Simulation summary

* amorphous In-Ga oxide (In:Ga = 3:1), In atom (bonded to 5 O; to 6 O without the defect; 2.34 Å from the defect) at an O vacancy (charge +2; the missing O was bonded to 2 In and 2 Ga; nearest metals Ga at 2.2 Å, Ga at 2.3 Å, In at 2.3 Å, In at 2.4 Å and Ga at 3.6 Å): HSE06 on r2SCAN geometries (remark: such values missed their lab check, which had only other elements; a learned potential made the glass) nuclear quadrupole interaction constant C_Q(¹¹⁵In) 202 MHz
* reaction Al(iPr-amd)(CH3)2* → Al(CH3)2* + iPr-amd* on Al-terminated θ-CuAl2(001), iPr-amd: N,N'-diisopropylacetamidinate: harmonic transition-state theory on optB88-vdW//rev-vdW-DF2 (remark: the same calculation in rev-vdW-DF2 missed its lab check on barriers) common logarithm of the reaction probability per molecule striking the surface from the gas at 300 °C -0.4
* monoclinic HfO2, Al on the Hf site complexed with Ba on the Hf site, charge-state-specific ground-state geometry: r2SCAN (remark: not checked against measurements) trace of the relaxation volume tensor for q = -3, E_F at the VBM 17.9 Å3, relaxation volume (charge state -3, electron reservoir at the CBM) 15.3 Å3, gradient of formation energy against tensile biaxial strain, (001) plane, charge -3, p-type limit (E_F at VBM) -285 meV/%, formation energy change per unit tensile strain under [100] uniaxial stress, q = -3, E_F at the valence band maximum -226 meV/%
* polar orthorhombic (Pca21) ZrO2 with Ti on 12.5% of the cation sites, (001) film at 0% biaxial strain, one quasi-random Zr28Ti4O64 cell, uniform polarization reversal with oxygen crossing the cation planes, through Pbcm: r2SCAN+rVV10 volume per cation site at the transition state 32.66 Å3, theoretical band-gap energy (at the transition state) 3.41 eV
* initially bare Si0.5Ge0.5(100), with buckled dimers (p(2×2)), after adsorbing 1.6 H per nm², 1.23 nm² cell: r2SCAN+rVV10 (remark: one random arrangement of the alloy) Q_Bader (mean) of added H bound to 1 Si -0.67 e, d(H-Si), mean for added H bonded to 1 Si 1.493 Å
* amorphous In-Ga-Zn oxide (In:Ga:Zn = 2:3:1), O atom (bonded to 1 In and 2 Ga; 3.14 Å from the defect) at interstitial H (charge -1; as H on metal; nearest metals In at 1.9 Å, In at 2.0 Å, Ga at 3.0 Å, Ga at 3.2 Å and In at 3.4 Å): LAK on r2SCAN geometries (remark: such values missed their lab check; a learned potential made the glass; the structure isn't a minimum in HSE06; usually not the lowest form at this charge) ¹⁷O quadrupolar coupling constant C_Q 5.06 MHz
* amorphous InGaZnO_x (In/Ga/Zn molar ratio 1/4/1), O atom (of a hydroxyl; neighbours Zn at 2.01 Å (which has 4 O), Ga at 2.01 Å (5 O); H at 0.966 Å; 0.97 Å from the defect) at interstitial H (charge +1; as a hydroxyl; nearest metals Ga at 2.4 Å, Ga at 2.4 Å, Zn at 2.4 Å, Ga at 2.8 Å and Zn at 3.1 Å): r2SCAN (remark: such values missed their lab check; a learned potential made the glass) ¹⁷O quadrupolar coupling constant C_Q -6.07 MHz, EFG asymmetry parameter η 0.83
* bare TiN(100), B atom (in BCl2; bonded to 2 Cl, and to N and Ti of the surface) of the adsorbed product of the step BCl3 → BCl2* + Cl*, coverage 0.86 per nm²: PBEsol ΔSCF on r2SCAN+rVV10 geometries (remark: its lab check passed, but had no case like this; the product may have lower forms) BE(B 1s) relative to the Fermi edge with single-line experimental calibration 190.70 eV
* beta-Ga2O3, Mg on the Ga site complexed with a native Ga interstitial, net charge 0, at the Ga lattice position having 6 O atoms 1.94 to 2.08 Å away: r2SCAN (remark: such values missed their lab check, which had only other elements) Ga 2p XPS binding energy shift from the pristine host (initial-state approximation, one atom 1.3 Å away from the defect center) 0.07 eV, Ga 2p XPS binding energy shift from the pristine host (initial-state approximation, one atom 2.8 Å away from the defect center) 0.01 eV, initial-state Ga 2p ΔBE referenced to the defect-free host (1 atom, distance to defect center 3.1 Å, algebraic minimum over 2 nonequivalent sites at that distance) 0.18 eV, initial-state Ga 2p core-level binding energy shift relative to the pristine crystal, averaged over 2 atoms at 3.1 Å from the defect center (higher value of 2 inequivalent site types at that distance) 0.25 eV, Ga 2p XPS binding energy shift from the pristine host (initial-state approximation, one atom 3.2 Å away from the defect center) 0.20 eV, Ga 2p XPS binding energy shift from the pristine host (initial-state approximation, one atom 3.3 Å away from the defect center) -0.12 eV
* an extra Ag atom in hydrogenated amorphous silicon carbonitride (SiCN:H) with 39% H, charge -1, Fermi level at mid-gap, mean over cells' lowest sites: DD-PBE0 on r2SCAN geometries (remark: not checked against measurements; the glass is a bond-switching model) solution energy referenced to the isolated Ag atom -0.19 eV
* Co (space group Fm-3m, #225), free-standing [110] nanowire (d = 0.87 nm), 14 atoms/cell: r2SCAN on rescaled PBEsol geometries (remark: this method missed its lab check on elements' work functions) work function Φ 4.46 eV
* single layer of NbOI2-type NbOCl2, +4% along the halogen-bridged axis, metal-oxygen chain axis held at its value, relaxed from the polar configuration: LDA (remark: the same calculation in r2SCAN+rVV10 missed its lab check) metal-site polar displacement along the M–O chains 0.051 Å
* lattice diffusion of C in fcc Cu: RPBE (remark: the same calculation in r2SCAN missed its lab check) energy penalty for substitutional occupancy by C relative to its most stable state there 0.93 eV, energy of C in the interstitial position above its ground-state configuration there 0.00 eV
* P diffusion along the (21-31) twin boundary in hcp Ru: RPBE (remark: the same calculation in r2SCAN missed its lab check; may depend on the cell's width) migration barrier of the P_Ru–V_Ru complex in the [-12-1-3] direction 1.51 eV, migration barrier of the pair of substitutional P and a vacancy on Ru sites (in the plane, perpendicular to [-12-1-3]) 1.79 eV
* amorphous In-Ga oxide (In:Ga = 1:5), In atom (bonded to 6 O; 3.52 Å from the defect) at interstitial H (charge -1; as H on metal; nearest metals Ga at 1.5 Å, Ga at 2.2 Å, Ga at 2.6 Å, Ga at 3.2 Å and Ga at 3.3 Å): r2SCAN (remark: not checked against measurements; a learned potential made the glass; usually not the lowest form at this charge; without the cell's charged background, about 0.2 eV higher per unit of positive charge; with the core hole its sign may differ) initial-state In 1s core-level binding energy shift relative to the In average in the defect-free film -0.06 eV, initial-state indium 1s core-electron binding energy minus that of the same atom without the defect 0.03 eV
* H-covered InN(0001), reaction Al(CH3)3(g) + H* → Al(CH3)2* + CH4(g) (exchange with a surface group; the molecule's C atom bonds to the surface group's H atom, and the rest of the molecule stays on the surface) at a surface In atom, H on three top atoms in four, 1.30 nm² cell: rev-vdW-DF2//r2SCAN+rVV10 (remark: not checked against measurements; a carrier lies partly on the slab's underside; the barrier may be largely the molecule's release from another site) activation energy from the adsorbed state 1.00 eV, ΔE_TS with reactants at infinite separation as reference 0.02 eV
* NiSi2 (space group Fm-3m, #225), vacancy-assisted In migration, at a Si lattice site with a paired Si vacancy, rich limits bounded by the pure elements or by spontaneously forming vacancies, no competing compounds included: PBEsol on r2SCAN geometries (remark: the same calculation in r2SCAN missed its lab check; an upper bound; diffusion in real samples may be far faster) E_a for diffusion, equilibrium c_v, Ni-rich 1.11 eV, E_a for diffusion, equilibrium c_v, Si-rich 1.79 eV
* RhAl (space group Pm-3m, #221), vacancy-assisted Mo migration, replacing aluminum, with an aluminum-site vacancy as its partner: r2SCAN net Bader charge of the Mo atom in the transition state 0.92 e, magnetic moment of Mo at the transition state 1.39 Bohr magnetons, saddle-point relaxation volume 6.0 Å3, shortest Mo-Rh interatomic distance at the saddle point 2.34 Å
* TiSi2 (space group Cmcm), Sb migration by the vacancy mechanism, on Si's site, paired with a vacancy of Si, axes a < c < b: RPBE on r2SCAN geometries (remark: the same calculation in r2SCAN missed its lab check) E_a for diffusion at constant c_v 0.39 eV
* the aqueous cleavage of the Ge-Si bond of GeH(OH)2-SiH3 (a cluster model of SiGe) by F⁻ with NH4⁺, 3 further explicit waters, etchant at 1 mol/L, its parts already together, associative path: ωB97M-V/C-PCM//B3LYP-D4 (remark: this method missed its lab check; the change with temperature is unreliable; ωB97M-V's barriers for Ge and SiGe are far above those from measured etch rates) log10 k (Eyring, per bond, k in s⁻¹, 80 °C, 1 M preassociated etchant) -8.1
* MoS2, sulfur recoil atom, 2H polytype (3 Mo neighbours), 150-atom box at 0 K on the r2SCAN+rVV10 lattice, knock-on velocity parallel to [-0.18 -0.82 1 0.12], 50° from head-on at a bonded neighbour, clearing the Mo atom 3.9 Å ahead by 0.8 Å, single 24.8 eV knock-on run: r2SCAN molecular dynamics excess potential energy over the defect-free crystal at t = 3.7 fs 1.29 eV, excess potential energy over the defect-free crystal at t = 5.61 fs 2.85 eV, excess potential energy over the defect-free crystal at t = 8.62 fs 5.79 eV, excess potential energy over the defect-free crystal at t = 11.87 fs 8.14 eV, excess potential energy over the defect-free crystal at t = 17.8 fs 10.67 eV, excess potential energy over the defect-free crystal at t = 26.74 fs 13.99 eV
* α-cristobalite SiO2(101) with a single-silanol density of 4.9 nm⁻², band of the O-H stretch of OH bonded to Ru and Si (one mode per cell) at the reacting site after the step O-Ru(C5H5)* + HCOOH → O-Ru(O2CH)* + CpH (earlier: RuCp2 binds at O-H and loses Cp as CpH), 1.6 nm² surface cell: r2SCAN+rVV10 (remark: such values missed their lab check in r2SCAN+rVV10; the product may have lower forms) ω_harm 3771 cm^-1, anharmonicity-corrected wavenumber (Morse model) 3583 cm^-1, harmonic vibrational frequency upon H-to-D isotopic substitution 2745 cm^-1
* zircon-type ZrSiO4, vacancy on the O sublattice complexed with interstitial H, charge 0, spin 1/2, about Cs symmetry, nucleus: Si with 4 O at 1.63 Å, 3.62 Å from the atom with the most spin: r2SCAN on HSE06 geometries (remark: this charge is never the stable one; the isotropic part lacks core polarization) ²⁹Si isotropic hyperfine coupling constant -36.2 MHz, ²⁹Si dipolar hyperfine coupling T (A∥ = a_iso + 2T) -0.81 MHz
* rutile SnO2, Os on the Sn site, charge-state-specific ground-state geometry: r2SCAN (remark: not checked against measurements) (+/2+) charge transition level above the VBM 0.40 eV, d(E_T − E_V)/dp, +2/+1 level 4 meV/GPa, d(E_C − E_T)/dp, +2/+1 level 50 meV/GPa
* gallium zinc oxide (amorphous, 1 Ga per 1 Zn), O atom (bonded to 2 Ga and 2 Zn; 2.67 Å from the defect) at interstitial H (charge -1; as H on metal; nearest metals Zn at 1.6 Å, Zn at 1.6 Å, Ga at 2.7 Å, Ga at 3.0 Å and Ga at 3.4 Å): LAK on r2SCAN geometries (remark: such values missed their lab check; a learned potential made the glass; usually not the lowest form at this charge; includes a lasting rearrangement of the glass) ¹⁷O quadrupolar coupling constant C_Q -2.33 MHz
* amorphous InGaZnO4 surface with 6.9 OH groups per nm², band of the In-O stretch of OH bonded to Al and In (mixed with the bend of OH bonded to Al and In; the lower in wavenumber of 2 such; one mode per cell) at the reacting site before the step O-H* + O-AlMe2* → (O)2AlMe* + CH4 (earlier: AlMe3 monomer binds at O-H and loses Me as CH4), 1.2 nm² surface cell: PBEsol (remark: not checked against measurements; one small patch, and a learned potential made the glass; less sure, as it couples to atoms that were held; rough, from few k-points) infrared band strength per cell, summed over the two in-plane axes 65 km/mol
* amorphous InGaZnO_x (In/Ga/Zn molar ratio 1/3/2), Ga atom (bonded to 5 O; to 4 O without the defect; 2.38 Å from the defect) at interstitial H (charge -1; as a hydroxyl; nearest metals Ga at 2.4 Å, Ga at 2.7 Å, Ga at 2.7 Å, In at 2.7 Å and In at 2.8 Å): HSE06 on r2SCAN geometries (remark: such values missed their lab check; a learned potential made the glass; metals trap two of the electrons, and in HSE06 such forms are almost never as stable as charge +1) ⁷¹Ga NMR quadrupolar coupling parameter C_Q -12.5 MHz
* CH3CH2OH(ads) → CH3CH2O(ads) + H(ads) on Mo(110) at a CH2CHCH2 precoverage of 2.7 nm⁻², supercell area of 1.12 nm²: RPBE//rev-vdW-DF2 (remark: not checked against measurements) reaction energy at infinite separation of the adsorbed species -1.32 eV
* wurtzite AlN (space group P63mc), W on Al's site, charge 0, spin 3/2, about Cs symmetry, nucleus: W with 4 N at 2.00 to 2.18 Å, part of the defect and with the most spin: PBEsol on HSE06 geometries (remark: transition-metal guests' couplings missed their lab check; the ground state is unsure; much of the isotropic part may be the PAW potential's error; the PAW potential made test molecules' isotropic parts too large; the orbital term is left out, and may be large; the isotropic part lacks core polarization) ¹⁸³W Fermi contact coupling a_iso 9.39 MHz
* gas-phase protolysis Rh(Me-amd)(CO)2 + CH3SH → Rh(CH3S)(CO)2 + HMe-amd, HMe-amd: N,N'-dimethylacetamidine, Me-amd: N,N'-dimethylacetamidinate: PW6B95-D3(BJ)//ωB97X-D3(BJ) (remark: the same calculation in ωB97M-V missed its lab check on transition metals' reaction enthalpies) enthalpy change from reactants to products at 298 K 44.4 kJ/mol
* NH2/NH-terminated β-Si3N4(0001) (6.0 NH2/nm², 6.0 NH/nm²), etch step (*N)2(*NH)SiCl + HF(g) + H2O(g) → (*N)2(*NH)SiF + HCl(g) + H2O(g) (HF replacing Cl, with H2O as the proton's relay), cell area 1.50 nm²: transition-state theory on HSE06-D3(BJ)//r2SCAN+rVV10 with a ωB97M-V cluster correction (remark: r2SCAN+rVV10 missed its lab check on barriers; a higher saddle may lie on the way) log10 of the forward rate constant (s⁻¹) at 25 °C, starting from the adsorbed reactant -21.0, log10 of the forward rate constant (s⁻¹) at 250 °C, starting from the adsorbed reactant -6.0, log10 of the forward rate constant (s⁻¹) at 600 °C, starting from the adsorbed reactant 2.0
* gallium zinc oxide (amorphous, 2 Ga per 1 Zn), O atom (bonded to 3 Ga at 1.87 to 1.89 Å), defect-free, melt-quenched sample 6: r2SCAN with semicore states (remark: such values missed their lab check; a learned potential made the glass) ¹⁷O quadrupolar coupling constant C_Q 5.70 MHz